Calculated properties

Formula & Symmetry & Case & Functional & Result \\
\hline
Al2P2SeS5 & Cm & - & PET-OMAD-S+D3(BJ) (machine-learned potential) & incompressibility 28 GPa \\
ordered Mg$_{1.5}$Zn$_{0.5}$Ag & P4/mmm & - & vdW-DF & formation energy -0.20 eV per atom \\
AgScPbO$_{4}$ & I-4, No. 82 & on the lattice of AgScGeO4 & HSE & theoretical band gap 1.84 eV \\
ZrHfSe4 & C2/m & - & r2SCAN+rVV10 & volume per atom 25.4 A^3/atom \\